Simulation summary

* monoclinic HfSnGe2O7 in C2, monoclinic: DFT (r2SCAN) average net Bader charge per Hf atom 2.76 e, average net Bader charge per Sn atom 1.53 e, average net Bader charge per Ge atom 2.51 e, average net Bader charge per O atom -1.33 e
* orthorhombic CuGaSeS in I2_12_12_1, orthorhombic: DFT (r2SCAN) average net Bader charge per Cu atom 0.48 e, average net Bader charge per Ga atom 1.18 e, average net Bader charge per Se atom -0.75 e, average net Bader charge per S atom -0.91 e
* Nd3Pd5Sn5 in C2/m: DFT (r2SCAN) average net Bader charge per Nd atom 1.54 e, average net Bader charge per Pd atom -0.84 e, average net Bader charge per Sn atom -0.09 e
* triclinic C20H20N6NiO10 in P-1, triclinic: r²SCAN+rVV10 average net Bader charge per Ni atom 1.34 e, average net Bader charge per C atom 0.38 e, average net Bader charge per O atom -0.95 e, average net Bader charge per N atom -0.76 e, average net Bader charge per H atom 0.26 e
* orthorhombic Sc3RuC3 in Cmcm, orthorhombic: DFT (r2SCAN) average net Bader charge per Sc atom 1.69 e, average net Bader charge per Ru atom -0.08 e, average net Bader charge per C atom -1.66 e
* hexagonal Y3CoGa3Ge2 in P-62m, hexagonal: DFT (r2SCAN) average net Bader charge per Y atom 1.59 e, average net Bader charge per Co atom -0.82 e, average net Bader charge per Ga atom -0.28 e, average net Bader charge per Ge atom -1.55 e
* monoclinic sodium cobalt carbonophosphate in P2_1, monoclinic: r²SCAN+U average net Bader charge per Na atom 0.89 e, average net Bader charge per Co atom 1.45 e, average net Bader charge per C atom 2.34 e, average net Bader charge per P atom 3.87 e, average net Bader charge per O atom -1.48 e
* trigonal CsHgCl3 in P3_2, trigonal: r²SCAN+rVV10 average net Bader charge per Cs atom 0.89 e, average net Bader charge per Hg atom 0.92 e, average net Bader charge per Cl atom -0.60 e
* Y4Ni4Al in C2/m: DFT (r2SCAN) average net Bader charge per Y atom 1.49 e, average net Bader charge per Ni atom -1.65 e, average net Bader charge per Al atom 0.64 e
* Ca3PtAu3 in C2/m: DFT (r2SCAN) average net Bader charge per Ca atom 1.42 e, average net Bader charge per Pt atom -1.07 e, average net Bader charge per Au atom -1.07 e
* monoclinic Ca8AgAu2 in Cm, monoclinic: DFT (r2SCAN) average net Bader charge per Ca atom 1.09 e, average net Bader charge per Ag atom -2.57 e, average net Bader charge per Au atom -3.08 e
* tetragonal Y5Mg3 in P4/mmm, tetragonal: DFT (r2SCAN) average net Bader charge per Y atom 0.70 e, average net Bader charge per Mg atom -1.00 e
* orthorhombic Pd3Cu2Au3 in Immm, orthorhombic: DFT (r2SCAN) average net Bader charge per Pd atom -0.02 e, average net Bader charge per Cu atom 0.34 e, average net Bader charge per Au atom -0.20 e
* tetragonal LaZr2Ag in P4mm, tetragonal: DFT (r2SCAN) average net Bader charge per La atom 0.65 e, average net Bader charge per Ag atom -1.12 e
* BiMgInBr6 in P-31c: r²SCAN+rVV10 average net Bader charge per Bi atom 1.53 e, average net Bader charge per Mg atom 1.71 e, average net Bader charge per In atom 0.78 e, average net Bader charge per Br atom -0.67 e
* UCl3·6H2O in P2/c: r²SCAN+rVV10 average net Bader charge per U atom 2.32 e, average net Bader charge per O atom -1.25 e, average net Bader charge per H atom 0.62 e, average net Bader charge per Cl atom -0.74 e
* tetragonal Th2Tl in I4/mcm, tetragonal: DFT (r2SCAN) average net Bader charge per Th atom 0.67 e, average net Bader charge per Tl atom -1.34 e
* cubic perovskite strontium ferrate(IV): r²SCAN+U average net Bader charge per Sr atom 1.63 e, average net Bader charge per Fe atom 1.97 e, average net Bader charge per O atom -1.20 e
* orthorhombic CuRhSnS4 in Imma, orthorhombic: DFT (r2SCAN) average net Bader charge per Cu atom 0.59 e, average net Bader charge per Rh atom 0.64 e, average net Bader charge per Sn atom 1.66 e, average net Bader charge per S atom -0.72 e
* rhombohedral Sc4Ru2CuSn in R-3m, rhombohedral: DFT (r2SCAN) average net Bader charge per Sc atom 1.49 e, average net Bader charge per Ru atom -1.86 e, average net Bader charge per Cu atom -1.06 e, average net Bader charge per Sn atom -1.19 e
* orthorhombic Mg2IrZn in Pmmn, orthorhombic: DFT (r2SCAN) average net Bader charge per Mg atom 1.56 e, average net Bader charge per Ir atom -2.79 e, average net Bader charge per Zn atom -0.33 e
* cubic HfCoRhSn in F-43m, cubic: DFT (r2SCAN) average net Bader charge per Hf atom 1.59 e, average net Bader charge per Co atom -0.34 e, average net Bader charge per Rh atom -1.33 e, average net Bader charge per Sn atom 0.08 e
* KNa2GaO3 in Pnma: DFT (r2SCAN) average net Bader charge per K atom 0.81 e, average net Bader charge per Na atom 0.86 e, average net Bader charge per Ga atom 1.83 e, average net Bader charge per O atom -1.45 e
* InGa4 in Fmmm: DFT (r2SCAN) average net Bader charge per In atom 0.13 e, average net Bader charge per Ga atom -0.03 e